DFT results

## Si, Co_Si, 1 × 10²⁰ cm⁻³ neutral defects, each with 1 unpaired spin
HSE06 (partly with r2SCAN force constants) + T-matrix and Boltzmann transport results
remark: the same calculation in r2SCAN missed its lab check; leaves out scattering by the defect's spin or reorientation; rough, as its electronic state depends on the k-points
mean phonon-defect scattering rate from the mass change alone (1 THz): 0.033 ns⁻¹
mean phonon-defect scattering rate from the mass change alone (1.5 THz): 0.19 ns⁻¹
mean phonon-defect scattering rate from the mass change alone (2 THz): 0.76 ns⁻¹
mean phonon-defect scattering rate from the mass change alone (3 THz): 11 ns⁻¹
mean phonon-defect scattering rate from the mass change alone (4 THz): 50 ns⁻¹
mean phonon-defect scattering rate from the mass change alone (6 THz): 27 ns⁻¹

## Ta(NMe2)5 adsorbed on fluorinated monoclinic ZrO2(-111), with 18.0 F per nm², coverage 0.75 × 10¹⁴ cm⁻², molecular state
RPBE-D3//r2SCAN+rVV10 results
remark: not checked against measurements; the surface is metastable, as it has a lower form; a bond of the surface opens
adsorption energy (negative if bound): -1.91 eV

## amorphous InGaZnO4 (a-InGaZnO4), H atom (of a hydroxyl; nearest O at 0.975 and 1.92 Å; its O has Ga at 1.92 Å (which has 4 O), Zn at 2.16 Å (5 O)) at interstitial H (charge +1; as a hydroxyl; nearest metals Ga at 2.3 Å, Zn at 2.4 Å, Zn at 2.6 Å, In at 2.8 Å and In at 2.8 Å)
HSE06 on r2SCAN geometries results
remark: such values missed their lab check, which had only other elements; a learned potential made the glass; includes a lasting rearrangement of the glass
quadrupole coupling C_Q of ²H: 0.268 MHz
field-gradient asymmetry η: 0.01

## W(110) with 0.9×10¹⁴ cm⁻² F adsorbed on the terrace, etch step *WO2 + *F → WO2F(g) (the W is an adatom, and takes F from the terrace), simulation cell with a 1.13 nm² cross-section parallel to the surface
transition-state theory on RPBE//r2SCAN+rVV10 results
remark: not checked against measurements; a higher saddle may lie on the way; the products lie above the transition state
log10 of the rate constant of crossing the barrier in s⁻¹ (25 °C): -3.5
log10 of the rate constant of crossing the barrier in s⁻¹ (250 °C): 3.4
log10 of the rate constant of crossing the barrier in s⁻¹ (600 °C): 7.1

## gas-phase dissociative ionization e⁻ + SnCl4(NCMe) → SnCl3(NCMe) + Cl⁺ + 2 e⁻, NCMe: acetonitrile
ωB97M-V//ωB97X-D3(BJ) results
remark: not checked against measurements
thermochemical threshold energy at 0 K: 16.45 eV

## H interstitial in amorphous In-Ga-Zn-O (In:Ga:Zn = 1:3:2), per-site values, averaged
HSE06 (relaxed in HSE06) results
remark: a learned potential made the glass; not checked against measurements; the RPA puts such levels lower in energy; some of its traps are shallow in r2SCAN, and may ionise in a larger cell
transition level below conduction band (+1/-1): -0.37 eV
transition level below conduction band (+1/-1, after any downhill hop at each charge): -0.38 eV

## SrTiO3 perovskite, coherently strained (110) film, biaxial ε_∥ = -0.5%, C2/m symmetry, referred to pseudocubic axes with b ≥ a
DFT (LDA) results
remark: not checked against measurements
lattice constant a: 3.841 Å
lattice constant b: 3.866 Å
lattice constant c: 3.834 Å
volume per formula unit: 56.94 Å³
mean bond angle at the anions that join octahedra: 170.4 degrees
largest deviation of a cell angle from 90°: 0.6 degrees

## isolated Ca⁰–I⁰ atom pair, lowest state found, referenced to the free atoms
scalar-relativistic LDA results
remark: not checked against measurements
interaction energy (0.25 Å apart): 10811.9 eV
interaction energy (0.3 Å apart): 7034.0 eV
interaction energy (0.35 Å apart): 4743.5 eV
interaction energy (0.4 Å apart): 3333.0 eV
interaction energy (0.45 Å apart): 2426.6 eV
interaction energy (0.5 Å apart): 1817.0 eV